Calculated properties

PBEsol gives a (101)-oriented surface of Ge3NiTi4 (I4/mcm) (11.0 Å thin film) a mean nearest-neighbor separation of 2.501 Å, a vertical distance between the film's topmost and bottommost nuclei of 9.633 Å and a shortest interatomic distance of 2.335 Å. r2SCAN predicts that a (101)-oriented surface of HfRu3Sc2 (P4/mmm) (9.1 Å thin film) has a mean nearest-neighbor separation of 2.660 Å, a vertical distance between the film's topmost and bottommost nuclei of 7.794 Å and a shortest interatomic distance of 2.556 Å. r2SCAN gives a (110)-oriented surface of GaMg4Zn (P4/mmm) (4.6 Å thin film) a mean nearest-neighbor separation of 2.746 Å, a vertical distance between the film's topmost and bottommost nuclei of 2.660 Å and a shortest interatomic distance of 2.677 Å. r2SCAN gives a (11-20)-oriented surface of Al2Ga3Y (P-3m1) (9.0 Å thin film) a mean nearest-neighbor separation of 2.699 Å, a vertical distance between the film's topmost and bottommost nuclei of 6.981 Å and a shortest interatomic distance of 2.557 Å. r2SCAN gives a (11-20)-oriented surface of AuNa2Rb3Sb2 (R-3m) (11.5 Å thin film) a mean nearest-neighbor separation of 3.053 Å, a vertical distance between the film's topmost and bottommost nuclei of 9.197 Å and a shortest interatomic distance of 2.667 Å. r2SCAN gives a (110)-oriented surface of FeGaV (I4mm) (14.1 Å thin film) a mean nearest-neighbor separation of 2.376 Å, a vertical distance between the film's topmost and bottommost nuclei of 12.65 Å and a shortest interatomic distance of 2.262 Å. PBEsol predicts that a film, in (100) orientation, of Al2HfTi2 (roughly 7 angstroms thick, using the ordered phase's crystallographic axes, outermost aluminum atoms replaced by gallium) has a mean nearest-neighbor separation of 2.672 Å, a height difference Δz between the highest and lowest atoms of 5.996 Å and a separation between a replacement atom and the closest atom in the rest of the thin film of 2.588 Å. r2SCAN+D3(BJ) predicts that a two-dimensional crystal of Bi3S4 (R-3m) (number of layers: 2) has a mean nearest-neighbor separation of 2.780 Å, a height difference Δz between the highest and lowest atoms of 21.58 Å and an average interlayer spacing of 12.16 Å.